Computed values

the oxygen vacancy (V_O) with adjacent aluminum-for-hafnium substitution (2 Al for 2 Hf) near the interface of amorphous SiO₂ with amorphous HfO₂ (1.2 Å into the amorphous HfO2 from interface 1) was studied in HISS (remark: one site in one model; the glass itself may hold the carrier; a nearby site is lower; a lower state of another sort isn't counted; includes a wider rearrangement of the stack; the same calculation in HSE06 missed its lab check), where its transition level above valence band of amorphous HfO2 (0/-2) equals 6.11 eV.

Within HISS, missing O atom with H added, near the boundary of amorphous HfO₂ on amorphous Al₂O₃ (5.0 Å into the amorphous Al2O3 from interface 1) (remark: one site in one model; the passivant doesn't stay bonded at the defect; includes a wider rearrangement of the stack; an unsure charge correction; its depth differs with its charge; the same calculation in HSE06 missed its lab check) is found to have a transition level above valence band of amorphous HfO2 (+3/+1) of 3.85 eV.